Calculated properties

compound  space group  method  result
BaCo3O4  P2/m  r2SCAN+U  V/N 12.3 Å3/atom
Cr3InZn2O8  No. 5  DFT-HSE06  computed bandgap 4.25 eV
Cr3FeS6  No. 148  DFT-r2SCAN  magnetic moment per atom 0.40 μB/atom
Ba2LuNbO6  Fm-3m  DFT-r2SCAN  E_f -3.41 eV atom⁻¹